formula	space group	theory	remark	calculated energy band gap [eV]
LiMnCrO4	Imma	HSE06	-	2.7
Bi2ZnCrO6	P1	HSE06	-	1.9
Y4MgMn3O12	P-1	HSE06	-	1.7
Ca3Sn2S7	Ima2	r2SCAN+rVV10	-	2.5
PtHI	Ama2	HSE06	-	2.1
Ba2NpN3	Cmme	HSE06	-	0.5
KAlTiO4	P31c	HSE06	-	6.0
Ho(OH)2Cl	P21/m	HSE06	4f levels left out	6.2
Sr2GeSe3	C2/c	HSE06	-	2.8
GdMoO4Br	P-1	HSE06	-	2.9
LiAg2PO4	I-4	HSE06	-	2.8
ordered AuSn0.5Ge0.5	R-3m	HSE06	-	0.0
Eu3Po(SO4)4	Pm	r²SCAN	-	0.0
KCuPO4	P21	r2SCAN+U	-	2.2
Zr2Pd9Sb	P4/mmm	r²SCAN	-	0.0
Na2SrCoV2O8	P21/c	HSE06	-	3.8